Calculated properties

Task: estimate the r2SCAN result for YAl3N4 in Cm.
Answer: mass per unit volume 3.84 g/cm³, decomposition energy ΔE_d (compound minus competing phases) 276 meV per atom and cohesive energy 5.69 eV atom⁻¹

Task: estimate the r2SCAN result for SrPd3Ga2 in P6/mmm, No. 191.
Answer: mass per unit volume 8.20 g/cm³, decomposition energy ΔE_d (compound minus competing phases) -58 meV per atom, cohesive energy 4.11 eV atom⁻¹ and density of states at the Fermi level 0.19 per eV per atom

Task: estimate the r2SCAN result for Mg3TiNi2 in Fd-3m, No. 227.
Answer: mass per unit volume 4.09 g/cm³, decomposition energy ΔE_d (compound minus competing phases) -27 meV per atom, cohesive energy 3.44 eV atom⁻¹ and density of states at the Fermi level 0.43 per eV per atom

Task: estimate the r2SCAN+U result for MgBr2 in P-3m1, No. 164.
Answer: mass per unit volume 3.64 g/cm³ and decomposition energy ΔE_d (compound minus competing phases) -914 meV per atom
Experimentally, MgBr2 (P-3m1) has a density of 3720 kg/m³ (298 K).

Task: estimate the r2SCAN result for HgGa4Sb4Te in R3m, No. 160.
Answer: mass per unit volume 6.05 g/cm³, decomposition energy ΔE_d (compound minus competing phases) 8 meV per atom and cohesive energy 2.65 eV atom⁻¹

Q: What does PBEsol give for Zr2Ge in I4/mcm, No. 140?
A: The mass per unit volume is 7.27 g/cm³, the decomposition energy ΔE_d (compound minus competing phases) is -22 meV per atom and the density of states at the Fermi level is 0.49 per eV per atom.

Q: What does r2SCAN+rVV10 give for WSeS in P-3m1, No. 164?
A: The mass per unit volume is 8.32 g/cm³, the decomposition energy ΔE_d (compound minus competing phases) is 18 meV per atom and the cohesive energy is 5.47 eV atom⁻¹.

Task: estimate the r2SCAN result for LaIr2B2 in Fddd.
Answer: mass per unit volume 11.81 g/cm³, decomposition energy ΔE_d (compound minus competing phases) -63 meV per atom, cohesive energy 6.96 eV atom⁻¹ and density of states at the Fermi level 0.40 per eV per atom